When a random distribution of Cu on the Ta sublattice of tantalum heminitride (P-3m1) (3.0 defects per 100 lattice sites, i.e. 5% of the Ta sublattice) is calculated with LDA on PBEsol geometries, the g(EF), electronic density of states per atom at the Fermi level is 0.39 states/(eV atom).
We ran HSE06-D3(BJ)//r²SCAN+rVV10 on the reaction O-H* + Zr(NMe2)4 → O-Zr(NMe2)3* + HNMe2 (Zr(NMe2)4 = tetrakis(dimethylamido)zirconium) at a full inhibitor layer of (dimethylamino)trimethylsilane (bound by SiMe3(NMe2) + H* → SiC3H9* + C2H7N; 2.8 per nm²) on amorphous SiO2 film surface with an areal OH density of 4.1/nm² (1.45 nm² supercell) (remark: not checked against measurements; one patch of a glass that a learned potential made; the slab has a lower form) and found that its transition-state energy relative to the separated reactants is 0.91 eV, its activation energy from the adsorbed state is 1.68 eV, its reaction energy to the adsorbed products, relative to the separated reactants is 0.17 eV and its overall reaction energy, separated reactants to separated products is 0.24 eV.
We ran PBEsol on rescaled r²SCAN geometries on a free-standing 1.09 nm thick (110) film of Ir (Fm-3m) (8 atomic layers, with 9.5 Cl atoms/nm² adsorbed in an ordered layer on the top face) (remark: not checked against measurements; the adsorbed atoms are so close that they probably repel and overlap) and found that its adsorption energy per Cl atom relative to ½ Cl2 (negative = bound, no ZPE) is -1.68 eV.
We ran optB88-vdW//rev-vdW-DF2 on ZrCl3 adsorbed on Si-terminated ZrSi2(021) (axes c < a < b) (remark: the same calculation in rev-vdW-DF2 missed its lab check on binding energies) and found that its Gibbs free energy change on adsorption (harmonic) at 200 °C and 10 Pa is -1.99 eV, its Gibbs free energy change on adsorption (harmonic) at 300 °C and 10 Pa is -1.71 eV and its Gibbs free energy change on adsorption (harmonic) at 400 °C and 10 Pa is -1.43 eV.
We ran DD-RSH-CAM on oxygen-site arsenic (As_O) in disilicon dinitride oxide (Cmc21) (remark: the host's gap may be too wide; this method missed its lab check) and found that its (3+/2+) CTL above the VBM is 1.52 eV, its (3+/2+) CTL below the CBM is 6.59 eV, its (2+/+) CTL above the VBM is 1.78 eV, its (2+/+) CTL below the CBM is 6.33 eV, its (+/0) CTL above the VBM is 2.25 eV and its (+/0) CTL below the CBM is 5.85 eV.
We ran optB88-vdW//rev-vdW-DF2 on the dissociation of adsorbed SiH2F2 into adsorbed SiH2F and F on the Ni/Si-terminated NiSi(111) surface (remark: not checked against measurements) and found that its ΔE_rxn (species adsorbed separately) is -0.98 eV.
When diffusion of the N_O-V_O complex in monoclinic gallium sesquioxide (path: the lowest for long-range travel along one line, charge -1) is calculated with r2SCAN meta-GGA (remark: not checked against measurements), the diffusion barrier is 3.92 eV.
We ran detailed balance with unit sticking on RPBE//rev-vdW-DF2 on O2 adsorbed on the Ru (10-11) facet (remark: the same calculation in rev-vdW-DF2 missed its lab check on binding energies; some starts fell apart, so it may be short-lived) and found that its log10 of the desorption rate constant in s⁻¹ at 200 °C is -2.1, its log10 of the desorption rate constant in s⁻¹ at 300 °C is 1.1 and its log10 of the desorption rate constant in s⁻¹ at 400 °C is 3.3.
When wz-AlN with a cation-site Gd concentration of 8.33% ((0001)-oriented film at +1% biaxial strain, single Al44Gd4N48 special quasirandom structure) is calculated with DFT-LDA (remark: not checked against measurements), the ε11^S (static, ⊥ c) is 9.05 and the ε33^S (static) is 11.02.
We ran r²SCAN+rVV10 on phenol adsorbed on bare Cu(111) (0.88 nm² cell) and found that its closest C···Cu contact, C of the molecule to Cu of the surface is 2.70 Å and its Bader charge of the adsorbate is 0.02 e.
We ran HSE06 hybrid DFT on wz-Al0.75Sc0.25N with a cation-site La concentration of 2.08% (fully relaxed Al35Sc12LaN48 supercell, one special quasi-random structure) and found that its longitudinal sound velocity v33^D is 9.17 km/s.
We ran GGA-PBEsol on a single Mo adatom on bare Si(100), with buckled dimers (p(2×2)) (unreacted with the surface) (remark: the same calculation in r2SCAN+rVV10 missed its lab check) and found that its Eb = E_slab + E_atom − E_slab+atom is 5.61 eV.
We ran HSE06 hybrid DFT on a Si dangling bond bonded to two Si atoms and one Ge atom near the interface of a HfO2/SiO2 gate stack on strained Si0.75Ge0.25(001), Si0.75Ge0.25 at the in-plane lattice constant of Si (0.5 Å below interface 1 on the Si0.75Ge0.25 side, top SiO2/Si0.75Ge0.25(001) interface) (remark: one site in one model) and found that its total spin magnetization in charge state +1 is 0.00 μ_B, its shortest bond distance from the Si atom, to a neighbouring Ge, charge state +1 is 2.334 Å and its IAO partial charge on Si (charge state +1) is 0.16 e.
We ran r²SCAN on r²SCAN+rVV10 geometries on reacted tricarbonyl(2,3-dimethylbutadiene)ruthenium (split into C8H10O2Ru (on Mo and O) and CO (on Mo)) on half-monolayer (2×1) phase of O in triply coordinated sites on Mo(110) (adsorbate coverage of 0.89 per nm²) (remark: other products may be lower) and found that its work function of the adsorbate-covered surface is 4.13 eV.
When a metal with a share of the trapped electrons at an O vacancy holding one H (charge -1; with two electrons trapped on metals) in amorphous In-Zn oxide (In:Zn = 1:2) is calculated with LAK on r²SCAN geometries (remark: such values missed their lab check, which had only other elements; a learned potential made the glass; most sites may ionize in a larger cell; most sites are probably less stable than at charge +1), the 7-site mean of the magnitude of C_Q = eQV_zz/h for In-115 where the atom in question is In is 260 MHz, the ¹¹⁵In nuclear quadrupole coupling constant C_Q (absolute value, minimum over 7 indium sites) is 213 MHz, the ¹¹⁵In nuclear quadrupole coupling constant C_Q (absolute value, maximum over 7 indium sites) is 294 MHz and the 1σ width of the distribution of indium-115 quadrupolar coupling (C_Q) magnitudes over 7 In sites is 27 MHz.
When the reaction O-H* + HfI4 → O-HfI3* + HI on amorphous MoO3 with 4.1 OH/nm² (model of the native oxide on Mo) (1.46 nm² supercell) is calculated with r²SCAN+rVV10 (remark: one patch of a glass that a learned potential made), the dTS(H–I) of the bond formed in the reaction is 1.78 Å, the dTS(Hf–O) of the bond formed in the reaction is 2.17 Å, the dTS(O–H) of the bond cleaved in the reaction is 1.37 Å, the dTS(Hf–I) of the bond cleaved in the reaction is 3.12 Å, the TS imaginary frequency (lower bound) is 638 1/cm and the zero-point correction to the TS energy referenced to the separated reactants is -0.16 eV.
We ran r2SCAN meta-GGA on silicon-site iridium (Ir_Si) in 3C-carborundum (net charge +1 e) and found that its off-centre shift of iridium relative to the lattice site is 0.00 Å.
We ran LAK on r²SCAN geometries on a Zn atom (with a share of the trapped electrons; neighbours O at 1.91 and 2.03 Å; nearest metal Ga at 2.51 Å; 1.72 Å from the defect) at an O vacancy (charge 0; the missing O was bonded to 2 In, 1 Ga and 1 Zn; nearest metals Ga at 1.6 Å, Zn at 1.7 Å, In at 2.5 Å, In at 3.2 Å and Ga at 3.8 Å) in a-InGaZnO4 (low density, 5.24 g/cc) (remark: such values missed their lab check; a learned potential made the glass) and found that its nuclear quadrupole coupling constant C_Q of ⁶⁷Zn is 40.8 MHz and its η (EFG) is 0.53.
We ran r²SCAN+rVV10 on tetragonal (P42/nmc) ZrO2 with Al on 6.25% of the cation sites and compensating vacancies on 1.56% of the O sites (clamped to the polar phase's (111) plane at -1% biaxial strain, in its own lowest orientation, one quasi-random Zr30Al2O63 cell) (remark: not checked against measurements) and found that its shortest lattice parameter of the pseudocubic cell is 5.059 Å, its intermediate pseudocubic lattice parameter is 5.066 Å and its largest pseudocubic lattice parameter is 5.213 Å.
When nitrogen substituted on the oxygen site at the 180° domain wall on (010) in ferroelectric Pca2_1 Hf0.5Zr0.5O2 (with the tetragonal pattern reversed and the polar layers in register, which is locally Pbca, cations ordered in planes that alternate along c, at +1% biaxial strain across the polar axis, charge -1, defect at (0.25, 0.75, 0.25) of the non-polar parent's cell, 3-fold O site, one defect per 53 Å² of wall, wall moving with oxygen crossing the cation plane) is calculated with r²SCAN on r²SCAN+rVV10 geometries (remark: not checked against measurements; uncorrected for its images' field, which can attract the wall), the domain-wall step barrier through the defect, easier direction is 0.821 eV, the Ea for the wall step through the defect, harder direction is 0.886 eV, the overall activation energy for the domain wall to cross the defect, easier direction is 0.883 eV and the overall barrier to wall passage through the defect, higher-barrier direction is 0.919 eV.
When an O atom (bonded to 2 In and 2 Zn; 3.21 Å from the defect) at interstitial H (charge +1; as a hydroxyl; nearest metals Zn at 2.5 Å, In at 2.6 Å, Ga at 2.7 Å, In at 2.8 Å and Zn at 2.9 Å) in amorphous phase of In-Ga-Zn-O with 1:1:4 cation stoichiometry is calculated with HSE06 on r²SCAN geometries (remark: such values missed their lab check; a learned potential made the glass), the NQCC C_Q for ¹⁷O is -1.82 MHz.
When the conversion of H2O and GeF2(SiH3)2 to GeF2(OH)(SiH3) and SiH4 in an aqueous medium (un-ionized molecules at 1 M in pure water, without explicit solvation) is calculated with DLPNO-CCSD(T)/CBS//B3LYP-D4 plus ωB97M-V/SMD solvation (remark: checked against only a few measurements), the Gibbs free energy of reaction at 25 °C is -36.2 kJ mol⁻¹.
When CH2CC on Si-terminated RhSi(011) in the MnP structure, indexed with b < a < c is calculated with rev-vdW-DF2, the net adsorbate charge (Bader partitioning of the electron density) is -1.66 e, the change in work function due to adsorption of one adsorbate per 1.58 nm² is -0.14 eV and the largest harmonic frequency of the adsorbed species is 3130 1/cm.
When Mo3B2 (P4/mbm) is calculated with r²SCAN + spin-orbit coupling + Boltzmann transport (remark: the same calculation in r2SCAN missed its lab check), the electron mean free path λ along a at 295 K, from the ρλ product and the phonon-limited resistivity is 4.36 nm, the phonon-limited electron mean free path at 295 K along the c axis, calculated as ρλ divided by the phonon-limited resistivity is 3.78 nm, the current-weighted electron MFP along a at 295 K is 4.87 nm and the current-weighted electron MFP along c at 295 K is 4.34 nm.
We ran optB88-vdW//rev-vdW-DF2 on HCN adsorbed on Co/Si-terminated CoSi(100) (remark: the same calculation in rev-vdW-DF2 missed its lab check on binding energies) and found that its Gibbs free energy change on adsorption (harmonic) at 200 °C and 10 Pa is 0.01 eV, its Gibbs free energy change on adsorption (harmonic) at 300 °C and 10 Pa is 0.25 eV and its Gibbs free energy change on adsorption (harmonic) at 400 °C and 10 Pa is 0.50 eV.
We ran PBE0-D3(BJ) on gaseous Al(dmap)I2 (dmap: 1-dimethylamino-2-propoxide) and found that its permanent dipole moment is 6.68 D, its highest occupied molecular orbital (HOMO) level is -6.99 eV, its calculated HOMO–LUMO energy gap is 6.44 eV, its ZPE is 463.8 kJ mol⁻¹ and its S° at 298 K is 490 J/(mol K).
We ran HSE06 hybrid DFT on H_i near the a-Al2O3/a-InGaZn4O7 interface (d = 2.1 Å from interface 2 into a-InGaZn4O7, bonding: 1 O (q = +1), 1 O (q = -1)) (remark: one site in one model) and found that its total spin magnetization in charge state +1 is 0.00 μ_B, its shortest bond distance from the H atom, to a neighbouring O, charge state +1 is 0.964 Å and its IAO partial charge on H (charge state +1) is 0.35 e.
When an O atom (bonded to 2 Ga and 1 Zn; 2.94 Å from the defect) at an O vacancy (charge 0; the missing O was bonded to 1 Ga and 3 Zn; nearest metals Zn at 1.5 Å, Ga at 1.5 Å, Zn at 2.0 Å, Zn at 2.3 Å and Zn at 3.4 Å) in amorphous phase of In-Ga-Zn-O with 1:3:6 cation stoichiometry is calculated with r2SCAN meta-GGA (remark: not checked against measurements; a learned potential made the glass; with the core hole its sign may differ), the initial-state contribution to the O 1s binding energy shift from the average over O atoms in the defect-free film is 0.10 eV and the initial-state O 1s core-level shift (CLS) from the same atom's binding energy in the pristine structure is 0.09 eV.
When arsenic-site fluorine (F_As) in gallium monoarsenide (net charge +2 e) is calculated with r2SCAN meta-GGA (remark: such values missed their lab check; one k-point can split like atoms by about 0.3 eV), the mean initial-state As 3d binding energy shift of 4 atoms at 3.5 Å from the defect centre, relative to the pristine crystal is 0.45 eV, the initial-state As 3d core-level binding energy shift relative to the pristine crystal for an atom 3.9 Å from the defect center is 0.52 eV, the initial-state As 3d core-level binding energy shift relative to the pristine crystal for an atom 4.0 Å from the defect center is 0.52 eV, the mean initial-state As 3d binding energy shift of 2 atoms at 4.1 Å from the defect centre, relative to the pristine crystal is 0.58 eV and the mean initial-state As 3d binding energy shift of 2 atoms at 4.7 Å from the defect centre, relative to the pristine crystal is 0.58 eV.
When a Zn atom (bonded to 3 O and 1 H; to 4 O without the defect; 1.72 Å from the defect) at an O vacancy holding one H (charge -1; as H on metal; the missing O was bonded to 1 In and 3 Zn; nearest metals Zn at 2.0 Å, Zn at 2.1 Å, Zn at 2.4 Å, In at 2.5 Å and Zn at 3.1 Å) in amorphous In-Zn oxide (In:Zn = 1:3) is calculated with LAK on r²SCAN geometries (remark: such values missed their lab check; a learned potential made the glass; it may ionize in a larger cell; metals trap two of the electrons, and in HSE06 such forms are almost never as stable as charge +1; includes a lasting rearrangement of the glass), the nuclear quadrupole coupling constant C_Q of ⁶⁷Zn is 17.9 MHz.
When a free pair of neutral gallium and lead atoms (lowest electronic state found, relative to the separated-atom limit) is calculated with scalar-relativistic r²SCAN (remark: not checked against measurements; lacks spin-orbit coupling, which matters here), the interaction energy at a separation of 1.8 Å is 4.897 eV, the interaction energy at a separation of 2 Å is 1.052 eV, the interaction energy at a separation of 2.2 Å is -0.953 eV and the interaction energy at a separation of 2.4 Å is -1.863 eV.
When an anatase TiO2 supercell of 8 formula units with 2 Ti replaced by Al and 1 O vacancy ((001) epilayer, -2% biaxial strain, most stable atomic arrangement identified, sp. gr. P1) is calculated with HSE06 on r²SCAN+rVV10 geometries (remark: not checked against measurements; the anatase cell is partly reconstructed; functionals give different forms of the anatase cell), the calculated band gap is 4.3 eV.